Simulation summary

| crystal | system | method | remark | d(Ti–Cl) [angstrom] | closest Ti–W contact distance to the surface [angstrom] | distance from Ti to the farthest surface W atom bonded to it [angstrom] | height above the topmost non-hydrogen atom of the adsorbate-free surface [angstrom] |
|---|---|---|---|---|---|---|---|
| bare W(110) | Ti atom (in Cl2Ti; bonded to 2 Cl, and to 4 W of the surface) of the adsorbed product of the step TiCl3* → TiCl2* + Cl* (earlier: TiCl4 dissociates at its bond to Cl), coverage 0.88 per nm² | r²SCAN+rVV10 | the product may have lower forms | 2.34 | 2.63 | 2.96 | 2.1 |